First-principles data

The reaction Ru(EtCp)2 → C14H17Ru* + H* (by C-H scission; Ru(EtCp)2 = bis(ethylcyclopentadienyl)ruthenium) at a full inhibitor layer of trimethoxy(propyl)silane (bound by Si(nPr)(OMe)3 → SiC6H15O3* + ½ H2; 1.9 per nm²), less one molecule per cell, on clean Ru(0001) (1.57 nm² supercell) was studied in rev-vdW-DF2//r²SCAN+rVV10 (remark: not checked against measurements), where its transition-state energy referenced to the reactants at infinite separation equals -0.83 eV, its energy barrier with respect to the adsorbed state equals 0.01 eV, its change in transition-state energy on inhibition, inhibited minus uninhibited, most favourable site on each surface equals 1.01 eV and its reaction energy from the separated reactants to the adsorbed products equals -1.52 eV.
The reaction Hf(OtBu)4 → C16H35HfO4* + H* (by C-H scission; Hf(OtBu)4 = tetrakis(tert-butoxo)hafnium) at a full inhibitor layer of butylphosphonic acid (bound by BuPO3H2 → PC4H10O3* + ½ H2; 5.4 per nm²), less one molecule per cell, on clean W(110) (1.48 nm² supercell) was studied in optB88-vdW//r²SCAN+rVV10 (remark: not checked against measurements; from a constrained structure, not a true saddle; the reference layer relaxed to a lower form), where its transition-state energy referenced to the reactants at infinite separation equals 3.80 eV, its energy barrier with respect to the adsorbed state equals 4.94 eV and its change in transition-state energy on inhibition, inhibited minus uninhibited, most favourable site on each surface equals 6.15 eV.
Within HSE06-D3(BJ)//r²SCAN+rVV10, the reaction O-H* + Si(nPr)Cl3 → O-Si(nPr)Cl2* + HCl (Si(nPr)Cl3 = trichloro(propyl)silane) on amorphous Al<sub>2</sub>O<sub>3</sub> with 7.2 OH per 100 Å² of surface (1.11 nm² supercell) (remark: r2SCAN+rVV10 missed its lab check on barriers; one patch of a glass that a learned potential made; other bonds change too; the slab has a lower form) is found to have a transition-state energy referenced to the reactants at infinite separation of -0.90 eV.
Within rev-vdW-DF2//r²SCAN+rVV10, the reaction Hf(NMe2)4 → Hf(NMe2)3* + NMe2* (Hf(NMe2)4 = tetrakis(dimethylamido)hafnium) at a full inhibitor layer of (dimethylamino)dimethyl(octyl)silane (bound by SiMe2(nOct)(NMe2) → SiC12H28N* + ½ H2; 1.3 per nm²) on clean Cu(111) (1.48 nm² supercell) (remark: not checked against measurements; an unconfirmed saddle; the inhibitors move aside, over an unknown barrier) is found to have a transition-state energy referenced to the reactants at infinite separation of 0.70 eV and an energy barrier with respect to the adsorbed state of 1.38 eV.